Calculated properties

Compound, Space group, Method, Result
V4Pt5Au, P4/mmm, r²SCAN, states at Fermi level with spin-orbit coupling 0.62 per eV per atom
SrCuPdF6, C2, r2SCAN+U, "electrons per atom (filled shells, Cu 3d) 9.1; band centre from the valence band top (filled shells, Cu 3d) -3.62 eV; electrons per atom (filled shells, Pd 4d) 8.3; band centre from the valence band top (filled shells, Pd 4d) -1.59 eV; electrons per atom (filled shells, F 2p) 5.7; band centre from the valence band top (filled shells, F 2p) -3.67 eV"
Ba3Mo2O8, C2, r2SCAN+U, computed least direct gap slope with log volume -1.03 eV; log moment slope with log volume 0.07; hydrostatic bulk modulus 55.5 GPa
Rb3P (rubidium phosphide), P63/mmc, r2SCAN+rVV10, electron mass (in the ab plane) 0.20 m_e; electron mass (along c) 0.14 m_e
Ca6Ag5Bi, Immm, r²SCAN, "electrons per atom (filled shells, Ag 4d) 9.9; band centre from the Fermi level (filled shells, Ag 4d) -4.95 eV; electrons per atom (filled shells, Bi 6s) 1.9; band centre from the Fermi level (filled shells, Bi 6s) -11.10 eV; electrons per atom (filled shells, Bi 6p) 4.8; band centre from the Fermi level (filled shells, Bi 6p) -2.40 eV"
La2TiIr4Ge3, P-4m2, r²SCAN, nearest neighbours (Ir–Ge) 2.49 Å; nearest neighbours (Ti–Ir) 2.56 Å; nearest neighbours (La–Ir) 3.21 Å
Bi4Mg(P2O7)4, P1, r2SCAN shifted to the HSE06 gap, computed onset above band gap 0.04 eV; onset of direct absorption at 10 per μm 3.51 eV; direct absorption at 589 nm 2.9 per μm; efficiency of an ideal solar cell 0.5 μm thick by direct absorption 24.8 %
CaAgGe2, Pnma, r²SCAN, interband ε2 (3 eV) 18; interband ε2 (5 eV) 6.9
Ce3Br7Cl, P3m1, r2SCAN+rVV10, nearest neighbours (Ce–Cl) 2.90 Å; nearest neighbours (Ce–Br) 2.95 Å
ScRu2Ga, P4/mmm, r²SCAN, volume 15.0 Å³ per atom
Cs5H3I2, C2/m, HSE, computed band gap 3.80 eV
Y2ScHfAs4, P2/m, r²SCAN, resistivity times mean free path along worst axis 25.0 ×10⁻¹⁶ Ω m²